DFT results

* Al4PtNi (space group P2/m): r²SCAN lattice constant a 3.932 Å, lattice constant b 3.921 Å, c-axis length 5.818 Å, crystal density 7.112 g/cm3, average nearest-neighbor distance 2.594 Å, mean separation ⟨d⟩ between platinum and its 12 closest neighbors 2.658 Å
* CaAgSeI (space group R3̄m): HSE06+D3 lattice constant a 4.373 Å, c-axis length 42.87 Å, crystal density 4.965 g/cm3, average nearest-neighbor distance 2.887 Å